DFT results

SiO2(101) (α-cristobalite, 4.9 single silanols/nm²), band of the N-C stretch of CH2 bonded to C and N (mixed with the rock of CH3 bonded to C; the lower in wavenumber of 2 such; one mode per cell) at the reacting site after the step O-H* + Hf(NEtMe)4 → O-Hf(NEtMe)3* + HNEtMe, computational cell 1.6 nm² in area
functional: r2SCAN+rVV10
remark: the product may have lower forms
avg. bond length (stretching bonds): 1.479 Å
Cartesian interatomic force constant along the bond: 16.2 eV/Å²
contribution of the assigned motion to the band: 25 %

β-Si3N4(0001) with 6.0 NH2 and 6.0 NH per nm², band of the antisymmetric N-H stretch of weakly hydrogen-bonded NH2 bonded to Si (one mode per cell) at the reacting site after the step N-H* + SiMe3Cl → N-SiMe2Cl* + CH4, 1.5 nm² cell
functional: DFT-PBEsol
remark: the product may have lower forms
avg. bond length (stretching bonds): 1.025 Å

clean Ru(0001), band of the Al-Cl stretch of Cl bonded to Al (one mode per cell) at the reacting site after the step AlCl3 → AlCl2* + Cl*, computational cell 1.0 nm² in area
functional: r2SCAN+rVV10
remark: the product may have lower forms
avg. bond length (stretching bonds): 2.098 Å
Cartesian interatomic force constant along the bond: 14.3 eV/Å²

clean Si(111)-2×2 with adatoms, band of the antisymmetric Si-H stretch of SiH3 bonded to Si (one mode per cell) at the reacting site after the step Si2H6(g) → Si2H5* + H* (at an adatom and the nearest rest atom (bare Si and bare Si)), computational cell 1.5 nm² in area
functional: r2SCAN+rVV10
remark: the product may have lower forms
avg. bond length (stretching bonds): 1.485 Å
Cartesian interatomic force constant along the bond: 16.6 eV/Å²

hydroxyl-terminated monoclinic HfO2(-111) with 2.3 terminal and 2.3 bridged OH per nm², band of the O-H stretch of OH bonded to Hf (one mode per cell) at the reacting site before the step O-H* + SiMe2(NMe2)2 → O-SiMe2(NMe2)* + HNMe2, computational cell 1.3 nm² in area
functional: rev-vdW-DF2
avg. bond length (stretching bonds): 0.972 Å

α-Al2O3(0001) (hydroxylated, bridging OH: 15.3 nm⁻²), band of the O-H stretch of OH bonded to two Al (the higher in wavenumber of 2 such; 3 modes per cell) at the reacting site before the step O-H* + SiMe2(NMe2)2 → O-SiMe2(NMe2)* + HNMe2, computational cell 1.4 nm² in area
functional: r2SCAN+rVV10
avg. bond length (stretching bonds): 0.957 Å
Cartesian interatomic force constant along the bond: 51.1 eV/Å²